Q: What does binary-encounter-Bethe (BEB) theory on G0W0 levels//ωB97X-D3(BJ) give for gaseous SiCl(OH)2 (name: chlorodihydroxosilicon) (remark: not checked against measurements)?
A: The total electron-impact ionization cross section at 70 eV is 10.1 Å², the total electron-impact ionization cross section at 100 eV is 9.91 Å², the total electron-impact ionization cross section at 200 eV is 8.01 Å², the total electron-impact ionization cross section at 500 eV is 4.77 Å² and the total electron-impact ionization cross section at 1000 eV is 2.91 Å².

Q: What does r²SCAN give for a silver-on-carbon substitution in NbC (space group Fm-3m)?
A: The partial charge on silver from Bader analysis is -0.71 e, the local magnetic moment on Ag is 0 μ_B, the relaxation volume is 14.1 Å3, the minimum Ag-Nb distance is 2.51 Å and the minimum Ag-C distance is 3.18 Å.

Task: estimate the HSE06 on r2SCAN+rVV10 geometries result for a cell of 16 SrO formula units in the NaCl structure with 4 Be substituting for Sr (single quasirandom supercell with P1 symmetry at zero stress) (remark: not checked against measurements).
Answer: computed band gap 4.96 eV

Q: What does HSE give for a hafnium–sulfur defect pair (Hf_Al–S_N) in w-AlN (charge 0, spin 1, about C3v symmetry, nucleus: N with 4 Al at 1.93 to 1.96 Å and 1 Hf at 2.45 Å, 2.45 Å from the atom with the most spin)?
A: The ¹⁴N isotropic hyperfine coupling constant is -1.37 MHz, the axial part b of the ¹⁴N hyperfine interaction (A∥ = a_iso + 2b) is -0.56 MHz, the ¹⁴N nuclear quadrupole coupling constant is 0.50 MHz, the asymmetry parameter η is 0.00, the Voronoi spin population of the atom is 0.057 electrons and the s-orbital spin population in the atom's PAW sphere is -0.001 electrons.

Q: What does G0W0@ωB97X-D3(BJ)//ωB97X-D3(BJ) give for gaseous ZnEt(iBu) (name: ethyl(isobutyl)zinc) (remark: not checked against measurements)?
A: The IE of occupied level 2, numbered from the top with degenerate levels merged is 10.6 eV, the IE of occupied level 3, numbered from the top with degenerate levels merged is 11.6 eV, the IE of occupied level 4, numbered from the top with degenerate levels merged is 12.1 eV, the IE of occupied level 5, numbered from the top with degenerate levels merged is 12.3 eV, the IE of occupied level 6, numbered from the top with degenerate levels merged is 12.5 eV and the IE of occupied level 7, numbered from the top with degenerate levels merged is 12.9 eV.

Q: What does r²SCAN give for S trapped at a vacancy of O in RuO2 (space group P42/mnm) (S next to 3 Ru and 1 O) (remark: run without spin, though r2SCAN would give the crystal moments; rough, from a coarse k-mesh)?
A: The relaxation volume is 9.6 Å3.

Q: What does GGA-PBEsol give for the fluorite CoSi₂ Σ11 (113)[1-10] symmetric tilt boundary with Cl replacing Co (solute coverage 1.07 atoms/nm²) (remark: not checked against measurements)?
A: The segregation energy at the most favourable site relative to the corresponding bulk CoSi₂ site, negative if bound is -0.67 eV.

Task: estimate the rev-vdW-DF2 result for an ordered monolayer of the carboxylic acid C7H5F9O2 (R-COOH → RCOO* + ½ H2, R = 1H,1H,2H,2H-perfluorohexyl) on bare Al(111) (2.42 molecules per nm², 1 per cell) (remark: not checked against measurements).
Answer: work function of the bare surface 4.24 eV

Task: estimate the HSE result for a silicon–nitrogen defect pair (Si_Ga–Nᵢ) in wurtzite GaN (charge +1, spin 1/2, about Cs symmetry, nucleus: Ga with 4 N at 1.90 to 1.92 Å, 1.9 Å from the atom with the most spin, mean of 2 alike) (remark: the isotropic part lacks core polarization).
Answer: ⁶⁹Ga principal hyperfine coupling constant (smallest in magnitude) -77.9 MHz, intermediate-magnitude principal value of the ⁶⁹Ga hyperfine tensor -79.5 MHz and principal value of A(⁶⁹Ga) with the greatest magnitude -84.3 MHz

Q: What does DD-PBE0 on HSE06 geometries give for an aluminum–niobium defect pair (Al_Hf–Nb_Hf) in monoclinic HfO₂ (space group P2₁/c) (charge -1, spin 1/2, about C1 symmetry, nucleus: Nb with 7 O at 2.02 to 2.25 Å, part of the defect and with the most spin)?
A: The Voronoi spin population of the atom is 0.753 electrons.

Q: What does r²SCAN give for a magnesium-on-zinc substitution in inverse spinel SnZn₂O₄ (space group P4₁22) (lattice site of multiplicity 4 and Wyckoff letter a, bonded to 6 O, bond lengths averaging 2.13 Å) (remark: this charge state isn't settled)?
A: The nearest-neighbour Mg–O distance, charge state +1 is 2.03 Å and the off-center displacement of Mg (charge state +1) is 0.06 Å.

Task: estimate the HSE result for Ga_Si near the SiO₂/Al₀.₂₅Ga₀.₇₅N polar-face interfaces (amorphous SiO₂ on Al₀.₂₅Ga₀.₇₅N(000-1) (N face), interface no. 2, 1.2 Å from the interface into the SiO₂, nearest neighbours 1 N + 3 O) (remark: one site in one model; includes a wider rearrangement of the stack; involves a charge at which the stack's own anions bond to each other; this method missed its lab check).
Answer: effective correlation energy U for defect charge q = 0 -1.51 eV